Calculated properties

compound; symmetry; system; method; remark; result; experiment
orthorhombic VTi2Zr2N5(010) surface; Imm2, #44; 4.4 Å thick film; r2SCAN meta-GGA; -; magnetic moment 0.1 μB/atom; -
Pt2Pd2TeSe3S4; -; ultrathin sheet; HSE06@PBE; doubtful; valence band maximum below the vacuum level 5.8 eV; -
C; R-3m; sheet, 2 layers; PW91; -; valence band maximum below the vacuum level 4.3 eV; C (graphene, P6/mmm): ionisation energy = 4.6 eV (monolayer)
monoclinic AlScIn4N6; Cm, #8; -; DFT (PBE); doubtful; "average high-frequency dielectric constant 7.378; orientationally averaged refractive index in the long-wavelength limit 2.716"; -
orthorhombic ordered Sn0.5Si0.5O2(100) surface; Pmn2_1, #31; 8.9 Å thick film; r2SCAN meta-GGA; -; E_vac − E_CBM 5.6 eV; -
Hg2Zn3S5; -; (11-20) film, about 8 Å thick (on the ordered crystal's own axes), with Te for the outermost S; r2SCAN+rVV10; -; E_vac − E_CBM 3.9 eV; -
tetragonal Co2CaP2; I4/mmm, #139; neutral antisite cobalt on the phosphorus sublattice (CoP), simulation box of 25 atoms; DFT (PBE); -; "average outward relaxation of the first-neighbor shell around the defect 0.012 angstrom; displacement d_max of the most displaced host atom 0.095 angstrom"; -
PbCaTe2; -; film, in (11-20) orientation,, ~9 Å thick ({110} of the parent cubic lattice), outermost Te replaced by Se; DFT (PBE); -; E_vac − E_CBM 3.1 eV; -
rhombohedral HgK4P2; R-3m, #166; neutral vacancy on the mercury sublattice (VHg), simulation box of 28 atoms; DFT (PBE); -; "average outward relaxation of the first-neighbor shell around the defect -0.033 angstrom; displacement d_max of the most displaced host atom 0.172 angstrom"; -
InP; -; (110) film, about 12 Å thick, with N for the outermost P; DFT-LDA; -; "mean nearest-neighbor separation 2.327 angstrom; thickness between the outermost atoms 9.282 angstrom; nearest-neighbour distance from a substitution site to the rest of the slab 2.118 angstrom"; -
monoclinic Ni3Se4; -; -; r2SCAN meta-GGA; -; near-Fermi-level density of states (DOS, window half-width ≈ 0.2 eV) 0.553 states/eV per atom; -
orthorhombic Sn3HfO8; C222, #21; neutral vacancy on the tin sublattice (VSn) (site 2 of 2), simulation box of 36 atoms; DFT (PBEsol); -; "net spin magnetic moment per cell 4 Bohr magnetons; largest local magnetic moment (spin contribution) 0.566 Bohr magnetons"; -
LaYCuO4; I4mm; neutral Y interstitial, 35-atom cell; DFT (PBEsol); -; displacement d_max of the most displaced host atom 1.681 angstrom; -
W3Au5; Im-3m; -; PET-OMat-S (machine-learned potential); -; formation enthalpy 0.7 eV atom⁻¹; -
monoclinic Ga3AlSc2N6; C2/m, #12; -; DFT-LDA; doubtful; effective mass of electrons 0.62 m0; -
Lu4O3S3; Pm; -; MACE-MPA-0 (machine-learned potential); -; volume 18 Å^3/atom; -
1T-HfS2; -; ultrathin sheet, 4 monolayers; PBE+D3(BJ); -; energy of cleavage 0.4 J m-2; -
monoclinic SnHfS2Se2; Pm, #6; ultrathin sheet, layer count 1; DFT-LDA; -; formation enthalpy -0.9 eV atom⁻¹; -
monoclinic NiFe2(100) surface; C2/m, #12; 6.1 Å thick film; r2SCAN meta-GGA; doubtful: it includes the strain energy of another functional's geometry; E_surf 2.2 J m-2; -
CuPt-ordered InAlP2; R3m; (11-20) surface, 8.1 Å film; rVV10; doubtful: it includes the strain energy of another functional's geometry; E_surf 0.8 J m-2; -
NbMo3S8; Pmm2; neutral Nb-on-Mo antisite (site 2 of 3), 24-atom cell; GFN1-xTB (tight binding); doubtful: it relaxed to a cell whose proportions differ from the given one's by over 8%; near-Fermi-level density of states (DOS, window half-width ≈ 0.4 eV) 0.514 states/eV per atom; -
4H-Ag(0001) surface; P6_3/mmc, #194; 16.5 Å thick film; PW91; -; near-Fermi-level density of states (DOS, window half-width ≈ 0.2 eV) 0.285 states/eV per atom; -
In6Te3Se2S; -; sheet; MACE-MPA-0 (machine-learned potential); -; formation enthalpy -0.4 eV atom⁻¹; -
ordered CrI2.5Cl0.5; -; ultrathin sheet; r2SCAN meta-GGA; -; magnetic moment 0.8 μB/atom; -
trigonal Al2Ti4CN(10-10) surface; P-3m1, #164; 10.4 Å thick film; DFT (PBEsol); -; "mean nearest-neighbor separation 2.225 angstrom; extent of the slab's atomic coordinates along the surface normal 9.204 angstrom; closest atom–atom distance 2.001 angstrom"; -
Cu3AgO2; -; film, in (0001) orientation,, thickness t ≈ 12 Å (ordered-cell indices), S substitution at the outermost O sites; DFT (PBE); -; theoretical minimum direct band gap 0.959 eV; -
orthorhombic Al4CoLa; Pmma, #51; -; DFT-LDA; doubtful: it includes the strain energy of another functional's geometry; formation enthalpy -0.5 eV atom⁻¹; -
monoclinic SnTiS4; C2/m, #12; -; r2SCAN+rVV10; -; near-Fermi-level density of states (DOS, window half-width ≈ 0.4 eV) 0.117 states/eV per atom; -
monoclinic MoWS2Te2; Cm, #8; ultrathin sheet, 3 monolayers; DFT-LDA; -; theoretical minimum direct band gap 1.145 eV; -
SnO2; -; film, in (100) orientation,, ≈11-Å-thick layer; DFT (PBEsol); -; valence band maximum below the vacuum level 7.3 eV; -
α-ZrSi; Pnma, #62; neutral vacancy on the silicon sublattice (VSi), supercell size: 32 atoms, chemical potential limit: Zr-rich; LAK; doubtful: it includes the strain energy of another functional's geometry; ΔE_f 0.8 eV; -
hexagonal VNbTaC3; P-6, #174; -; PET-OMat-S (machine-learned potential); -; volume 11 Å^3/atom; -